First-principles data

## the gas-phase reaction TiF4 + H2 → TiHF3 + HF
ωB97M(2)//PBE0-D3(BJ) results
remark: not checked against measurements; the saddle lies below the separated products
enthalpy of activation at 298 K (one step, relative to separated reactants): 183.3 kJ mol⁻¹

## Nb(CH3)3Cl2 + Si2H6 → NbH(CH3)3Cl + SiH3SiH2Cl (gas-phase ligand exchange)
r2SCAN-D4//ωB97X-D3(BJ) results
remark: not checked against measurements
activation enthalpy ΔH‡ at 298 K for the singlet pathway from isolated reactants: 95.2 kJ mol⁻¹

## the gas-phase reaction SiMe2(NMe2)2 + NH3 → SiMe(NH2)(NMe2)2 + CH4
PBE0-D3(BJ) results
remark: not checked against measurements; the barrier from the reactants' complex may be much higher
enthalpy of activation at 298 K (one step, relative to separated reactants): 207.3 kJ mol⁻¹
entropy change from separated reactants to the transition state of one step (298 K, 1 bar): -162 J/(mol K)

## gas-phase reaction SnI4 + H2S → SnI3(SH) + HI
ωB97M(2)//PBE0-D3(BJ) results
remark: not checked against measurements; the barrier from the reactants' complex may be much higher
enthalpy of activation at 298 K (one step, relative to separated reactants): 106.4 kJ mol⁻¹

## gas-phase protolysis MoCp(CO)2(NO) + N2H4 → Mo(NH2NH)(CO)2(NO) + CpH
r2SCAN-D4//ωB97X-D3(BJ) results
remark: the same calculation in ωB97M-V missed its lab check on activation energies; the saddle lies below the separated products
activation enthalpy ΔH‡ at 298 K for the singlet pathway from isolated reactants: 85.7 kJ mol⁻¹

## the gas-phase reaction Sc(NEtMe)3 + NH3 → Sc(NH2)(NEtMe)2 + HNEtMe
CCSD(T)//PBE0-D3(BJ) results
remark: not checked against measurements; the saddle lies below the separated products; the reactants first form a complex; the barrier from the reactants' complex may be much higher
enthalpy of activation at 298 K (one step, relative to separated reactants): -61.7 kJ mol⁻¹

## gas-phase reaction As(NMe2)3 + NH3 → As(NH2)(NMe2)2 + HNMe2
ωB97M-V//PBE0-D3(BJ) results
remark: not checked against measurements; the barrier from the reactants' complex may be much higher
enthalpy of activation at 298 K (one step, relative to separated reactants): 133.3 kJ mol⁻¹
Gibbs free energy of activation at 298 K and 1 bar (one step, relative to separated reactants): 181 kJ mol⁻¹
Gibbs free energy of activation at 500 K and 1 bar (one step, relative to separated reactants): 213 kJ mol⁻¹
Gibbs free energy of activation at 700 K and 1 bar (one step, relative to separated reactants): 244 kJ mol⁻¹

## gas-phase reaction Sc(OMe)3 + NH3 → Sc(NH2)(OMe)2 + MeOH
r2SCAN-D4//PBE0-D3(BJ) results
remark: not checked against measurements; the saddle lies below the separated products; the reactants first form a complex; the barrier from the reactants' complex may be much higher
enthalpy of activation at 298 K (one step, relative to separated reactants): -28.8 kJ mol⁻¹

## the gas-phase reaction Zr(iPr)4 → ZrH(iPr)3 + propene
CCSD(T)//ωB97M-V results
remark: not checked against measurements; the saddle lies below the separated products
ΔH‡_298K for a single step: 99.1 kJ mol⁻¹

## insertion reaction SiF4 + SiH2 → SiH2FSiF3 in the gas phase
ωB97M-V//ωB97X-D3(BJ) results
remark: this method missed its lab check on activation energies
activation enthalpy ΔH‡ at 298 K for the singlet pathway from isolated reactants: 10.5 kJ mol⁻¹

## gas-phase reaction Te(SiMe3)2 + NH3 → Te(SiMe3)(NH2) + SiHMe3
PBE0-D3(BJ) results
remark: not checked against measurements; the barrier from the reactants' complex may be much higher
enthalpy of activation at 298 K (one step, relative to separated reactants): 295.1 kJ mol⁻¹
entropy change from separated reactants to the transition state of one step (298 K, 1 bar): -126 J/(mol K)

## the gas-phase reaction SeI2 + H2O → SeI(OH) + HI
ωB97M-V//PBE0-D3(BJ) results
remark: not checked against measurements; the barrier from the reactants' complex may be much higher
enthalpy of activation at 298 K (one step, relative to separated reactants): 127.4 kJ mol⁻¹
Gibbs free energy of activation at 298 K and 1 bar (one step, relative to separated reactants): 170 kJ mol⁻¹
Gibbs free energy of activation at 500 K and 1 bar (one step, relative to separated reactants): 201 kJ mol⁻¹
Gibbs free energy of activation at 700 K and 1 bar (one step, relative to separated reactants): 231 kJ mol⁻¹

## gas-phase reaction MoHBr3 → MoBr2 + HBr
CCSD(T)//ωB97M-V results
remark: not checked against measurements; the program warned about an electronic state; the products need a change of spin
ΔH‡_298K for a single step: 270.0 kJ mol⁻¹

## gas-phase reaction AlH2(acac) → AlH(CH3C(O)CHC(CH2)O) + H2, acac: acetylacetonate
RPBE//PBE0-D3(BJ) results
remark: the same calculation in ωB97M-V missed its lab check on main-group barriers
activation enthalpy ΔH‡ at 298 K, one step: 184.3 kJ mol⁻¹

## gas-phase reaction PH2(tBu) + NH3 → PH2(NH2) + isobutane
ωB97M(2)//PBE0-D3(BJ) results
remark: not checked against measurements; the barrier from the reactants' complex may be much higher
enthalpy of activation at 298 K (one step, relative to separated reactants): 290.6 kJ mol⁻¹

## the gas-phase reaction Al(N(CH3)2)2Cp → AlH(N(CH3)2)Cp + CH3NCH2
CCSD(T)//PBE0-D3(BJ) results
remark: the same calculation in ωB97M-V missed its lab check on main-group barriers
activation enthalpy ΔH‡ at 298 K, one step: 178.0 kJ mol⁻¹